Computed values

Crystal	Symmetry	Theory	Remark	Directionally averaged hole effective mass (harmonic mean) [m_e]
CsPbBiI₆	P312, No. 149	r2SCAN	doubtful	8.342
CsMg₃ZnPAs₂	Pmm2, No. 25	r2SCAN	-	0.477
Mg₂SnS₃	P3̄m1, No. 164	mBJ	-	0.561
Ba₂HgAsSb	P2₁/m, No. 11	HSE03	-	0.140